hexagonal erbium disilicide was studied in DFT-PBEsol (remark: not the ground state), where its magnetization M equals 0.77 μB/atom. Within SOGGA11-X, FeNbO4 (ferric niobate) (F222) is found to have a magnetization M of 0.00 μB/atom. Within DFT (LDA), FeRh2In (P4/mmm) (under 12 GPa pressure) is found to have a magnetization M of 1.02 μB/atom. ordered W0.5Mo0.5Co (Cmmm) (lattice parameters set to TaMoCo2 values) was studied in DFT-PBEsol, where its magnetization M equals 0.00 μB/atom. Within DFT-r2SCAN, TaCrMn (Imma) is found to have a magnetization M of 0.51 μB/atom. Within optB88-vdW, K2VBr3F (Immm) (remark: not the ground state) is found to have a magnetization M of 0.43 μB/atom. Within r²SCAN-L, Ti3RuCd2 (P4/mmm) is found to have a magnetization M of 0.06 μB/atom. Within WC, Ta2VCu (P42/mmc) is found to have a magnetization M of 0.19 μB/atom. Within DFT-PBEsol, NaNiO2 (P21/c) is found to have a magnetization M of 0.25 μB/atom. Within DFT-PBEsol, TiV2Co6Sn3 (Immm) (under 16 GPa pressure) is found to have a magnetization M of 0.60 μB/atom. In the lab, Co2FeGa (Fm-3m) shows a saturation moment per atom of 1.3 μB (low temperature compared to Tc, SQUID magnetometry). Within DFT-HSE06, Co2FeGa (P4/mmm) is found to have a magnetization M of 1.45 μB/atom. Within PBEsol+SOC, CoPtF6 (R-3) is found to have a magnetization M of 0.37 μB/atom.